Ca2PdRhF8 (space group C2/m) was studied in HSE06, where its formation energy equals -2.72 eV per atom.

Within r2SCAN+U, NiSiO4 (space group Cm) is found to have a formation energy of -1.96 eV per atom.

Bi1 O1 S1 (space group P-1, triclinic) was studied in r2SCAN+rVV10, where its formation energy equals -0.98 eV per atom.

Within HSE06, Fe6 Mn4 O15 (space group C2/c, monoclinic) is found to have a formation energy of -1.78 eV per atom.

Within r²SCAN, Ga2 Hf1 O3 (space group P2_1/c, monoclinic) is found to have a formation energy of -2.43 eV per atom.

Cl1 Co2 F3 (space group R-3m, rhombohedral) was studied in r2SCAN+U+rVV10, where its formation energy equals -1.78 eV per atom.

Within r²SCAN, Ba1 Cr1 H6 Ru1 (space group P4_3, tetragonal) is found to have a formation energy of -0.32 eV per atom.

Within r²SCAN, Ga2 Hf1 N5 Ta1 (space group Pca2_1, orthorhombic) is found to have a formation energy of -1.08 eV per atom.

Within r²SCAN, Al1 N5 Ti3 (space group P3m1, trigonal) is found to have a formation energy of -1.62 eV per atom.

Within r²SCAN, Nb3 Pd1 (space group Pm-3n, cubic) is found to have a formation energy of -0.16 eV per atom.

Within r²SCAN, Al4 Co1 Fe1 (space group P4/mmm, tetragonal) (without spin polarization) is found to have a formation energy of -0.30 eV per atom.

Within vdW-DF-cx, palladium(II) selenite (space group P2_1/m, monoclinic) is found to have a formation energy of -0.64 eV per atom.

Within HSE06, Ag2 O3 Sr2 (space group Fdd2, orthorhombic) is found to have a formation energy of -1.61 eV per atom.

In1 N5 Y4 (space group I4/m, tetragonal) was studied in GGA-PBEsol, where its formation energy equals -1.43 eV per atom.

Bi3 Sc1 Sn2 (space group P-3m1, trigonal) was studied in r2SCAN+rVV10, where its formation energy equals -0.10 eV per atom.

Y3CuAs2O2 (space group Pnma) was studied in r2SCAN+rVV10, where its formation energy equals -2.24 eV per atom.

Within r²SCAN, Ag1 Ge1 Pd3 (space group Pbcm, orthorhombic) is found to have a formation energy of -0.27 eV per atom.

Within r²SCAN, Al6 N3 O1 (space group P1, triclinic) is found to have a formation energy of -1.07 eV per atom.

Ag2 Cu2 O5 Se1 (space group P-1, triclinic) was studied in r2SCAN+rVV10, where its formation energy equals -0.58 eV per atom.

Within r2SCAN+rVV10, Ir1 Pd1 S5 Zn2 (space group C2, monoclinic) is found to have a formation energy of -0.62 eV per atom.

Cu1 O6 W2 (space group Immm, orthorhombic) was studied in r2SCAN+rVV10, where its formation energy equals -1.99 eV per atom.

Within r2SCAN+U+rVV10, Fe8 H6 O15 (space group C2, monoclinic) is found to have a formation energy of -1.48 eV per atom.

Sr3CoRuO6 (space group C2/c) was studied in r2SCAN+U, where its formation energy equals -2.36 eV per atom.

As1 Li1 Mn1 (space group P4/nmm, tetragonal) was studied in r2SCAN+rVV10, where its formation energy equals -0.58 eV per atom.

gallium(III) phosphate (space group P-43m, cubic) was studied in r²SCAN, where its formation energy equals -2.06 eV per atom. Measurements on GaPO4 (trigonal, P3121) find a formation enthalpy of -1413 kJ/mol.

Pt3 Sb5 Ti1 (space group P2_1, monoclinic) was studied in r2SCAN+rVV10, where its formation energy equals -0.51 eV per atom.

Fe2 Pa1 (space group P6_3/mmc, hexagonal) was studied in r²SCAN, where its formation energy equals -0.02 eV per atom.

Ca1 Ge3 Li1 (space group P-3m1, trigonal) was studied in GGA-PBEsol, where its formation energy equals -0.40 eV per atom.

Within r²SCAN, Mo1 O6 Si1 Sr1 (space group P2, monoclinic) is found to have a formation energy of -2.79 eV per atom.

N2 Ta1 Zn1 (space group P3m1, trigonal) was studied in r²SCAN, where its formation energy equals -0.64 eV per atom.

Mo2 O5 Si1 (space group C2, monoclinic) was studied in r²SCAN, where its formation energy equals -2.29 eV per atom.

Within r2SCAN+U, Cd2FeOsO6 (space group P21/c) is found to have a formation energy of -1.40 eV per atom.